formula, space group, system, method, electron affinity [eV]
Ca2CuF8, C2/m, "(100) surface, 8.9 Å film", PBEsol+D3(BJ), 6.60